DFT results

monoclinic K3NpO4(OH)2·2H2O in No. 14
functional: r2SCAN meta-GGA
nearest neighbours (O–H): 0.98 Å
nearest neighbours (Np–O): 1.87 Å
nearest neighbours (K–O): 2.70 Å

Mg16AgZn12 in Cm
functional: r2SCAN meta-GGA
plasma frequency: 4.35 eV
rms Fermi velocity: 6.39 ×10⁵ m/s
resistivity times mean free path: 18.0 ×10⁻¹⁶ Ω m²
lowest plasma frequency: 4.01 eV
highest plasma frequency: 4.52 eV
resistivity times mean free path along best axis: 16.9 ×10⁻¹⁶ Ω m²

orthorhombic Sn2PtRh3 in No. 26
functional: r2SCAN meta-GGA
states at Fermi level with spin-orbit coupling: 0.59 per eV per atom

tetragonal Ag2MgSc in No. 123
functional: r2SCAN meta-GGA
field gradient Vzz (Sc): -0.27 ×10²¹ V/m²
field gradient's asymmetry (Sc): 0.00
quadrupole coupling size (Sc): 1.46 MHz
highest NQR line (Sc): 0.312 MHz
field gradient Vzz (Mg): -0.51 ×10²¹ V/m²
field gradient's asymmetry (Mg): 0.00

monoclinic PdNi3Ti2HfAs4 in No. 6
functional: r2SCAN meta-GGA
states at Fermi level with spin-orbit coupling: 0.15 per eV per atom

rock-salt YbSe in Fm-3m
functional: r2SCAN+rVV10
elastic constant (C11): 160 GPa
elastic constant (C12): 9.6 GPa
elastic constant (C44): 32.8 GPa

tetragonal PtTa in No. 123
functional: r2SCAN meta-GGA
resistivity times mean free path along worst axis: 9.82 ×10⁻¹⁶ Ω m²

monoclinic IrMg2Na3O6 in No. 12
functional: r2SCAN shifted to the HSE06 gap
refractive index at long wavelengths: 2.48
electronic permittivity: 6.17
birefringence at long wavelengths: 0.938
birefringence at 589 nm: 2.618
onset of direct absorption at 1 per μm: 1.58 eV
calculated onset above band gap: 0.01 eV